[PBE0-D3(BJ)//ωB97X-D3(BJ)] gas-phase dissociation GaCl3(py) → GaCl2(py) + Cl, py: pyridine (remark: not checked against measurements): BDE(0 K) = 4.43 eV
[r2SCAN-D4//ωB97X-D3(BJ)] gas-phase dissociation SiMe3(vinyl) → SiMe3 + C2H3 (remark: not checked against measurements): BDE(0 K) = 3.95 eV
[CCSD(T)//ωB97X-D3(BJ)] removal of one chlorine atom from an isolated GeHFCl2 molecule to leave GeHFCl (remark: not checked against measurements): BDE(0 K) = 4.09 eV
[B2GP-PLYP-D3(BJ)//ωB97X-D3(BJ)] dissociation of gaseous Pd(O2CH) into Pd and O2CH (remark: not checked against measurements): BDE(0 K) = 3.03 eV
[ωB97M-V//ωB97X-D3(BJ)] the gas-phase dissociation Si(NMe2)(OMe) → Si(OMe) + NMe2 (remark: not checked against measurements): BDE(0 K) = 4.00 eV
[ωB97M-V//ωB97X-D3(BJ)] gas-phase dissociation SnMe3I → SnMe3 + I (remark: not checked against measurements): BDE(0 K) = 2.99 eV
[B2GP-PLYP-D3(BJ)//ωB97X-D3(BJ)] removal of one bromine atom from an isolated CoOBr molecule to leave CoO (remark: not checked against measurements; spin-contaminated): BDE(0 K) = 4.16 eV
[PBE0-D3(BJ)//ωB97X-D3(BJ)] removal of one fluorine atom from an isolated IrO2F2 molecule to leave IrO2F (remark: not checked against measurements): BDE(0 K) = 2.20 eV
[ωB97M-V//ωB97X-D3(BJ)] gas-phase dissociation Mo(iPrCp) → Mo + iPrCp (remark: not checked against measurements): BDE(0 K) = 2.28 eV
[CCSD(T)//ωB97X-D3(BJ)] the gas-phase dissociation EtNH2 → NHEt + H, parent molecule: ethylamine (remark: not checked against measurements): BDE(0 K) = 4.21 eV
[B2GP-PLYP-D3(BJ)//ωB97X-D3(BJ)] gas-phase dissociation RuCp(dmpd) → Ru(dmpd) + Cp, dmpd: 2,4-dimethylpentadienyl (remark: not checked against measurements): BDE(0 K) = 5.74 eV
[B2GP-PLYP-D3(BJ)//ωB97X-D3(BJ)] gas-phase dissociation WO(OMe)2 → W(OMe)2 + O (remark: not checked against measurements; a ground state's spin is unsure): BDE(0 K) = 7.56 eV
[ωB97M-V//ωB97X-D3(BJ)] the gas-phase dissociation FeOCl2 → FeOCl + Cl (remark: not checked against measurements; the double hybrid and the other functionals disagree; a ground state's spin is unsure): BDE(0 K) = 2.19 eV
[r2SCAN-D4//ωB97X-D3(BJ)] cleavage of the InCl3–NH3 bond in gas-phase InCl3(NH3) (remark: not checked against measurements): BDE(0 K) = 1.25 eV
[B2GP-PLYP-D3(BJ)//ωB97X-D3(BJ)] gas-phase dissociation SeEtCl → SeEt + Cl (remark: not checked against measurements): BDE(0 K) = 2.61 eV
[ωB97M-V//ωB97X-D3(BJ)] the gas-phase dissociation Rh(OMe)3 → Rh(OMe)2 + OCH3 (remark: not checked against measurements; unsure, as CCSD(T) disagrees): BDE(0 K) = 2.02 eV